bare Ru(0001), inhibitor layer of benzenethiol (bound by PhSH → C6H5S* + ½ H2), 1.57 nm² cell / r²SCAN+rVV10 (remark: this method missed its lab check on layers' densities and losses) / saturation coverage (until sites run out or further molecules gain over 2.0 eV less than the first): 1.9 molecules per nm²